Calculated properties

Task: estimate the LAK on r2SCAN geometries result for an O atom (bonded to 2 In, 1 Ga and 1 Zn; to 3 In, 1 Ga and 1 Zn without the defect; 3.96 Å from the defect) at an O vacancy holding one H (charge -1; as H on metal; the missing O was bonded to 1 In, 1 Ga and 2 Zn; nearest metals Ga at 1.7 Å, Zn at 2.0 Å, Zn at 2.4 Å, In at 3.1 Å and Ga at 3.2 Å) in InGaZnO4 in the amorphous phase (remark: such values missed their lab check; a learned potential made the glass; it may ionize in a larger cell; metals trap two of the electrons, and in HSE06 such forms are almost never as stable as charge +1).
Answer: C_Q (e²qQ/h) of ¹⁷O 1.70 MHz